[r²SCAN+rVV10] Cl_Se–V_Se complex with both defects in the same Se plane of free-standing monolayer 2H-WSe2 (remark: not checked against measurements): association energy (neutral pair from neutral constituents, isolated defects minus complex) = 0.54 eV